Computed values

Ca3Ir2Al2 (space group Pbcm) by r2SCAN → nearest-neighbour Ir–Al distance 2.49 Å, nearest-neighbour Ca–Al distance 2.94 Å, nearest-neighbour Ca–Ir distance 2.95 Å
Hf2Mn (space group Cmcm) by r2SCAN → nearest-neighbour Hf–Mn distance 2.86 Å, distance between nearest hafnium atoms 3.02 Å
WPd12Al3 (space group P4/mmm) by r2SCAN → nearest-neighbour Pd–Al distance 2.63 Å, distance between nearest palladium atoms 2.72 Å, nearest-neighbour W–Pd distance 2.72 Å
FeWO4Cl (space group P4/nmm) by r2SCAN+U+rVV10 → nearest-neighbour W–O distance 1.77 Å, nearest-neighbour Fe–O distance 1.96 Å, nearest-neighbour Fe–Cl distance 2.27 Å